Simulation summary

formula & symmetry & theory & remark & formation energy [eV per atom] & lab value \\
\hline
ScNi$_{4}$Zn & F$\bar{4}$3m & N12 & - & -0.42 & - \\
Cd$_{2}$BeZnS$_{3}$Se & Pm & mBEEF & - & -0.78 & - \\
W$_{5}$MoN$_{6}$ & P$\bar{6}$2m & GGA-PBEsol & - & -0.32 & - \\
Na$_{3}$UO$_{4}$ & I4/mmm & MACE-MPA-0 (machine-learned potential) & - & -2.52 & Na3UO4 (phase not stated): formation enthalpy = -2025.1 kJ/mol (298 K) \\
GaGeO$_{3}$ & P$\bar{3}$1m & HSE & doubtful: it includes the strain energy of another functional's geometry & -1.70 & - \\
RbHI$_{2}$ & I4/mcm & rSCAN & - & -0.99 & - \\
K$_{3}$In$_{2}$I$_{5}$ & C2/m & r²SCAN & - & -1.34 & - \\
Cu2Al3 & P-3m1 & HSE & - & -0.17 & - \\
YPtZnAl2 & I4mm & N12 & - & -0.74 & - \\
Zr2Pt2GeC & R3m & GGA-PBEsol & - & -0.24 & - \\
ordered GaP$_{0.75}$Sb$_{0.25}$ & I$\bar{4}$2m & r²SCAN & - & -0.40 & - \\
Mg4Se3Te & Cm & MACE-MPA-0 (machine-learned potential) & - & -1.16 & - \\
Ba$_{3}$ZnN$_{2}$O & P4/mmm & r²SCAN & - & -1.25 & - \\
RbBeBr$_{3}$ & Cmc2$_{1}$ & r²SCAN+D3(BJ) & doubtful: it includes the strain energy of another functional's geometry & -1.69 & - \\
Zn$_{6}$In$_{2}$N & Fm$\bar{3}$m & GGA-PBEsol & - & 0.19 & - \\
In2Al5P3As4 & R3m & vdW-DF3-opt2 & doubtful: it includes the strain energy of another functional's geometry & -0.43 & - \\
half-Heusler LiCdSb & - & MS0 & - & -0.41 & - \\
TiNbC2 & Pmm2 & RPA@r²SCAN & - & -0.17 & - \\
CaGa$_{2}$Bi$_{2}$O$_{7}$ & R32 & SOGGA & doubtful: it includes the strain energy of another functional's geometry & -1.76 & - \\
TaNbMoRh & P4mm & optB88-vdW & - & -0.30 & - \\
CrAlH6 & R-3 & HSE & - & 0.03 & - \\
CaSb$_{2}$TiO$_{6}$ & R3 & RPA@r²SCAN & - & -2.27 & - \\
InGa$_{6}$N$_{5}$As$_{2}$ & R3m & optB86b-vdW & doubtful: it includes the strain energy of another functional's geometry & -0.29 & - \\
B$_{6}$AlP$_{5}$As$_{2}$ & R3m & BEEF-vdW & doubtful: it includes the strain energy of another functional's geometry & -0.19 & - \\